Crystal; Symmetry; Functional; Remark; Mixing energy relative to Tl5Cl2Br3 and In5Cl2Br3 in the C2/m structure [meV per atom]
Tl3In2Cl2Br3; Cm; hybrid DFT (HSE06); doubtful: it includes the strain energy of another functional's geometry; -0.149